Calculations on Y6Al2O [Fm-3m] with HSE12s yield a calculated band gap of 0.00 eV.

With HSE, we obtain for VPdPt [Fmm2] (remark: doubtful: it includes the strain energy of another functional's geometry) an energy relative to the Pmmm order of -7.830 meV/atom.